compound, space group, system, theory, remark, result, experiment
MgSnSe₂, R3̄m, under an applied pressure of 2 GPa, PBEsol, -, V/N 22.8 Å^3/atom, -
L12 FePt₃, Pm3̄m, (001) in-plane biaxial strain of -0.8%, PBEsol, not the ground state, density of states within about 0.2 eV of the Fermi energy 1.174 states/eV per atom; avg. Fermi velocity v_F 3.082 10⁵ m/s; spin polarisation near the Fermi level -41.47 %; largest atomic spin magnetic moment 3.255 Bohr magnetons; strain energy 1.984 meV per atom; mean in-plane stress (negative in compression) -2.768 GPa, "unstrained FePt3 (Cu3Au type, Pm-3m): ordered moment 3.3 μB (for Fe, atomically ordered, neutron diffraction)"
Zn₄GeSe₅, I4, -, r2SCAN, -, ΔE_f -0.51 eV per atom, -
ScCd₃AlO₆, R3m, -, HSE06, -, V/N 13.3 Å^3/atom, -
marcasite-type RuAs2, Pnnm, +2% uniaxial strain along [001], r2SCAN, -, largest As–ligand distance in the first coordination shell 2.484 angstrom; mean transverse normal strain -0.342 %, -
ScRh₃B₂, P6/mmm, constrained to the YRh₃B₂ lattice, MS2, -, density of states within about 0.2 eV of the Fermi energy 0.428 states/eV per atom, -
RhCu₄Al₅, P4/m, -, PBEsol, without LO-TO splitting, maximum zone-center phonon frequency (no LO-TO splitting) 370 1/cm, -
GaAl₃P₂As₂, Amm2, -, revM06, -, calculated band-gap energy 3.25 eV, -